Computed values

NiK2Cl4 in P4/mmm, tetragonal; MS-B86bl; formation energy: -1.36 eV/atom
AlTa2Zr3 in Cmmm, orthorhombic; PET-MAD-S 1.6 (machine-learned potential); shear modulus (Hill average): 41.95 GPa; Young's modulus (Hill average): 110.8 GPa; highest zone-centre vibration of the computed cell: 294.7 cm⁻¹; Poisson's ratio (Hill average): 0.320; longitudinal speed of sound in a polycrystal: 4.164 km/s; transverse speed of sound in a polycrystal: 2.142 km/s
HfCo2Ga in Fm-3m, -1% uniaxial strain along [111]; MACE-MPA-0 (machine-learned potential); volume: 13.4 Å³/atom
Sc2S2Se in Immm; PET-OMat-S+D3(BJ) (machine-learned potential); bulk modulus: 56 GPa